Calculated properties

We ran RPBE on Ge2N2O [Cmc21] and found that its energy of formation is -0.34 eV per atom.
When titanium iron chloride (TiFeCl6) [R3] is calculated with LDA, the energy of formation is -1.43 eV per atom.